Calculated properties

ScZrPd6 [P4/mmm] by r2SCAN meta-GGA (remark: doubtful: the average over energy may be far from the value at the Fermi level itself, and can even change the other way) -> density of states within about 0.4 eV of the Fermi level 0.289 states/eV per atom
Zr2Fe3Ni [P63/mmc], V_{Zr}× defect, 36-atom cell by r2SCAN meta-GGA (remark: doubtful) -> density of states within about 0.4 eV of the Fermi level 0.916 states/eV per atom, spin polarisation near the Fermi level -1.96 %, net spin moment of the cell 3.788 μB, largest spin moment on one atom 2.608 μB